First-principles data

Compound  Space group  Case  Theory  Result
rhombohedral MgTiN2  R-3m, No. 166  -  DFT-r2SCAN  calculated direct gap Eg^dir 1.72 eV
SnGe7Te8  R3m  -  r²SCAN+rVV10  cell volume per atom 27.9 Å3/atom
monoclinic Rb3ReO5  P2_1/c, No. 14  -  r²SCAN0  cell volume per atom 20.6 Å3/atom
ScAlO3  R3m  temperature: 300, grain: 20  DFT-r2SCAN  lattice thermal conductivity along the c axis at 300 K (BTE, r2SCAN) 18.62 W/(m·K)